Simulation summary

| formula | theory | work of separation [J m⁻²] | work of adhesion W_ad (at most 2γ_metal) [J m⁻²] | contact angle (CA) [degrees] | metal–substrate distance [angstrom] |
|---|---|---|---|---|---|
| Tl(0001) deposited on Al-terminated Ti2AlC(0001) (211 MAX type) | r2SCAN+rVV10 | 1.17 | 0.94 | 0 | 2.62 |